With r2SCAN+rVV10, we obtain for the reaction Si-C + HF → Si-F + H-C of one molecule with one Si-C bond in amorphous silicon oxycarbide with 9% C and no H (modelled as Si42C10O64) (at one 1.89 Å bond picked as typical, with the attacked Si bonded to 2 O and 2 C, and the leaving C to 4 Si at angles of 82°, 112° and 120° to the bond) (remark: barely checked against measurements; the glass is a bond-switching model; probably about 0.2 eV too low, to judge by coupled cluster on molecules) an energy of the transition state with respect to the separated reactants (free molecule and glass) of 1.87 eV and an energy barrier relative to the most stable pre-reaction complex at the bond of 2.21 eV.
Calculations on the reaction [CHO2]* + Ru(EtCp)2 → EtCp* + [CHO2]Ru(EtCp) (Ru(EtCp)2 = bis(ethylcyclopentadienyl)ruthenium) at a full inhibitor layer of HCOOH (bound by HCOOH + NH2* → CHO2* + NH3; 4.3 per nm²) on amorphous Si3N4 with 4.3 NH2 and 4.3 NH per nm² (1.16 nm² cell) with r2SCAN+rVV10 (remark: not checked against measurements; a higher saddle may lie on the way; from a constrained structure, not a true saddle; its edge-sharing tetrahedra may be unusually reactive; one patch of a glass that a learned potential made; the slab has a lower form) yield an ETS relative to the separated reactants of 3.19 eV and an activation energy Ea referenced to the adsorbed state of 4.29 eV.
Calculations on the reaction [C3H7O]* + Mo(CO)6 → [C3H7O]Mo(CO)5* + CO at a full inhibitor layer of isopropanol (bound by iPrOH + OH* → C3H7O* + H2O; 3.6 per nm²) on amorphous Al2O3 with 7.2 OH per nm² (1.11 nm² cell) with rev-vdW-DF2//r2SCAN+rVV10 (remark: not checked against measurements; one patch of a glass that a learned potential made; the slab has a lower form) yield an ETS relative to the separated reactants of 1.42 eV, an activation energy Ea referenced to the adsorbed state of 1.75 eV, an energy of the adsorbed products relative to the separated reactants of 1.22 eV and an E(separated products) − E(separated reactants) of 1.23 eV.
Calculations on the reaction Ta-N + H2O → Ta-OH + H-N of one molecule with one Ta-N bond in Ta₃N₅ in the amorphous state (at one 2.09 Å bond picked as typical, with the attacked Ta bonded to 5 N, and the leaving N to 4 Ta at angles of 97°, 99° and 148° to the bond) with r2SCAN+rVV10 (remark: barely checked against measurements; a learned potential made the glass; other bonds change too; probably about 0.2 eV too low, to judge by coupled cluster on molecules; the search is unsure in glasses with a metal; the attacked bond doesn't fully break) yield an energy of the transition state with respect to the separated reactants (free molecule and glass) of 0.23 eV and an energy barrier relative to the most stable pre-reaction complex at the bond of 0.83 eV.
With ωB97M-V//r2SCAN+rVV10, we obtain for the reaction O-H* + Ru(EtCp)2 → O-Ru(EtCp)* + EtCpH (Ru(EtCp)2 = bis(ethylcyclopentadienyl)ruthenium) at a full inhibitor layer of tris(dimethylamino)(methyl)silane (bound by SiMe(NMe2)3 + H* → SiC5H15N2* + C2H7N; 1.4 per nm²), less one molecule per cell, on OH-terminated amorphous SiO₂ (4.1 OH nm⁻²) (1.45 nm² cell) (remark: not checked against measurements; one patch of a glass that a learned potential made; the slab has a lower form) an ETS relative to the separated reactants of 1.10 eV, an activation energy Ea referenced to the adsorbed state of 2.35 eV, an energy of the adsorbed products relative to the separated reactants of -0.15 eV and an E(separated products) − E(separated reactants) of 1.62 eV.
With optB88-vdW//r2SCAN+rVV10, we obtain for the reaction [C5H14NSi]* + Hf(OtBu)4 → OtBu* + [C5H14NSi]Hf(OtBu)3* (Hf(OtBu)4 = tetrakis(tert-butoxo)hafnium) at a full inhibitor layer of (dimethylamino)trimethylsilane (bound by SiMe3(NMe2) → SiC5H14N* + ½ H2; 1.9 per nm²) on clean Ru(0001) (1.57 nm² cell) (remark: not checked against measurements; a structure isn't fully relaxed; from a constrained structure, not a true saddle) an ETS relative to the separated reactants of 1.71 eV and an activation energy Ea referenced to the adsorbed state of 2.51 eV.
Calculations on the reaction [CH3S]* + MoCl5 → Cl* + [CH3S]MoCl4 at a full inhibitor layer of methanethiol (bound by MeSH → CH3S* + ½ H2; 6.2 per nm²) on pristine (100) surface of TiN (1.78 nm² cell) with optB88-vdW//r2SCAN+rVV10 (remark: not checked against measurements; from a constrained structure, not a true saddle) yield an ETS relative to the separated reactants of -0.40 eV.
Calculations on the reaction HfCp(NMe2)3 → Hf(C5H5)(NMe2)2* + NMe2* (HfCp(NMe2)3 = (cyclopentadienyl)tris(dimethylamido)hafnium) at a full inhibitor layer of hexafluoroacetylacetone (enol) (bound by Hhfac → C5HO2F6* + ½ H2; 2.7 per nm²), less one molecule per cell, on clean Cu(111) (1.48 nm² cell) with rev-vdW-DF2//r2SCAN+rVV10 (remark: not checked against measurements; an unconfirmed saddle; the inhibitors move aside, over an unknown barrier) yield an ETS relative to the separated reactants of 0.63 eV, an activation energy Ea referenced to the adsorbed state of 1.54 eV and a ΔETS = ETS(with inhibitor) − ETS(without inhibitor), best site on each surface of 0.82 eV.
With optB88-vdW//r2SCAN+rVV10, we obtain for the reaction HfCp(NMe2)3 → Hf(C5H5)(NMe2)2* + NMe2* (HfCp(NMe2)3 = (cyclopentadienyl)tris(dimethylamido)hafnium) at a full inhibitor layer of benzotriazole (bound by benzotriazole → C6H5N3*; 2.0 per nm²) on clean W(110) (1.48 nm² cell) (remark: not checked against measurements; an unconfirmed saddle) an ETS relative to the separated reactants of 1.44 eV, an activation energy Ea referenced to the adsorbed state of 2.78 eV and a ΔETS = ETS(with inhibitor) − ETS(without inhibitor), best site on each surface of 3.67 eV.
Calculations on the reaction Si-C + NH3 → Si-NH2 + H-C of one molecule with one Si-C bond in organosilicate glass (SiCOH) with 25% of its bridges as Si-CH₂-Si (Si₃₂C₁₆O₄₈H₃₂ model) (at one 1.87 Å bond picked as typical, with the attacked Si bonded to 2 O and 2 C, and the leaving C to 2 H and 2 Si at angles of 108°, 108° and 120° to the bond) with rev-vdW-DF2 on r2SCAN+rVV10 geometries (remark: barely checked against measurements; the glass is a bond-switching model; probably about 0.2 eV too low, to judge by coupled cluster on molecules) yield an energy of the transition state with respect to the separated reactants (free molecule and glass) of 2.19 eV and an energy barrier relative to the most stable pre-reaction complex at the bond of 2.35 eV.
Calculations on the reaction [C6H5N]H* + HfCp2Me2 → [C6H5N]Hf(C5H5)2Me* + CH4 (HfCp2Me2 = bis(cyclopentadienyl)dimethylhafnium) at a full inhibitor layer of aniline (bound by aniline + OH* → C6H6N* + H2O; 4.2 per nm²), less one molecule per cell, on OH-terminated amorphous HfO₂ (6.7 OH nm⁻²) (1.19 nm² cell) with r2SCAN+rVV10 (remark: not checked against measurements; one patch of a glass that a learned potential made) yield an ETS relative to the separated reactants of 0.98 eV, an activation energy Ea referenced to the adsorbed state of 1.77 eV, an energy of the adsorbed products relative to the separated reactants of 0.03 eV and an E(separated products) − E(separated reactants) of -0.71 eV.
With rev-vdW-DF2//r2SCAN+rVV10, we obtain for the reaction Ru(chd)(CO)3 → Ru(chd)(CO)2* + CO* (Ru(chd)(CO)3 = tricarbonyl(1,3-cyclohexadiene)ruthenium) on clean Pt(111) (1.07 nm² cell) (remark: r2SCAN+rVV10 missed its lab check on barriers; a lower path may exist; its electronic state is in doubt) an ETS relative to the separated reactants of -2.67 eV.